DFT results

Within r²SCAN+rVV10 with HSE06 band edges, vanadium on the germanium site in monoclinic GeSiS₃ (P2₁/c) (in the growth that favours it most) (remark: further charges may be stable) is found to have an E_form (EF at midgap) of 1.19 eV.
Within DFT-r2SCAN, Ru migration by the interstitial mechanism in GeO2 (P3121) (α-quartz, charge +2, unpaired electrons: 2) (remark: If the spin changes on the way, to 4 unpaired electrons, the barrier in r2SCAN could be as low as 0.44 eV; If the spin changes on the way, to 4 unpaired electrons, the barrier in HSE06 could be as low as 0.42 eV) is found to have a migration energy barrier along the [0 0 1] direction of 0.62 eV and an upper limit of the migration energy for three-dimensional diffusion of 1.49 eV.
Within DFT-HSE06, chlorine on the oxygen site (Cl_O) in monoclinic CdSO₄·H₂O (P2₁/c) (site 4e at 0.28 0.1 0.23) is found to have an ε(+/-) − Ev of 3.88 eV and an Ec − ε(+/-) of 1.75 eV.
Within DFT-r2SCAN, the (0 1 0) facet of monoclinic Sr₃CuIrO₆ (C2/c) (Sr₂O₂ termination above Sr, from the bulk band edges) is found to have a valence band maximum below the vacuum level of 2.5 eV.
The (1 0 0) facet of tetragonal W₃P (I4̄2m) (W termination above P, 2 W and 2 W) was studied in DFT-r2SCAN, where its E_vac − EF equals 3.7 eV.
Aluminum on the magnesium site (Al_Mg) in orthorhombic Mg₂ZnSe₂S (Cmc2₁) (in the growth that favours it most) was studied in r²SCAN with HSE06 band edges, where its E_form (EF at midgap) equals -0.30 eV.
Within DFT-r2SCAN, the (1 1 1) facet of orthorhombic La₃Ga₂Sn₃ (Cmcm) (GaSn termination above LaSn) is found to have a γ_surf of 0.9 J/m^2.
A calcium vacancy (V_Ca) in calcio-olivine (Ca₂SiO₄) (site 4a at 0 0 0) was studied in r²SCAN with HSE06 band edges (remark: further charges may be stable), where its number of unpaired spins in charge state 0 equals 2, its number of unpaired spins in charge state -1 equals 1 and its number of unpaired spins in charge state -2 equals 0.00.
Within DFT-HSE06, interstitial calcium diffusion in zinc blende AlAs (doubly positive) is found to have a migration energy barrier for 3D percolation of 1.51 eV.
Within r²SCAN+rVV10, a self-trapped electron polaron in monoclinic Sr₄SeS₃ (C2/m) (remark: no self-trapped carrier was found) is found to have a self-trapping energy of 0.00 eV.
A random solid solution of TaVC (P3̄m1) was studied in DFT-r2SCAN, where its volume per atom equals 12 Å^3/atom.
The (1 1 1̄) facet of monoclinic Pd₅As (C2/m) (2 Pd termination above Pd) was studied in DFT-r2SCAN, where its E_vac − EF equals 4.7 eV.
Within DFT-r2SCAN, the (0001) surface of Ag2NiCr3Se8 (R-3m) (ending in Ni over Ag) is found to have an E_vac − EF of 4.6 eV.
Within DFT-HSE06, the (0 0 1) facet of monoclinic Mg₂Cd₂TeSe₃ (C2) (half a layer of Se termination above Cd, from the bulk band edges) is found to have a valence band maximum below the vacuum level of 7.0 eV.
The (0 0 1) facet of triclinic NaCuZr₂F₁₁ (P1̄) (half a layer of Na termination above F) was studied in DFT-r2SCAN, where its Cu magnetic moment (topmost sites, within atomic spheres) equals 0.80 Bohr magnetons.
Interstitial bromine diffusion in bixbyite Sc₂O₃ (Ia3̄) (singly positive) was studied in DFT-r2SCAN, where its migration energy (Em) for three-dimensional transport equals 1.75 eV.